{"formula": "GdSiO", "sg": "C2/m", "case": "+2% uniaxial strain along [11-20], other dimensions held", "xc": "r²SCANh", "remark": "doubtful: the k-points may have missed a band edge, or a crossing of bands", "calculated band gap [eV]": 1.2}
{"formula": "In₄AlAs₃Sb₂", "sg": "Cm", "xc": "HISS+SOC", "calculated band gap [eV]": 0.6}
{"formula": "AlBN₂", "sg": "R3m", "case": "uniaxially strained by +1.5% along [0001]", "xc": "TASK", "calculated band gap [eV]": 4.0}
{"formula": "HgPbS2", "sg": "P-4m2", "case": "at 0.5 GPa", "xc": "PBE0+SOC", "calculated band gap [eV]": 1.8}